compound  space group  functional  valence spin splitting [meV]  conduction spin splitting [meV]
C25H25BrO5  P1  r²SCAN with spin–orbit coupling  3  0.00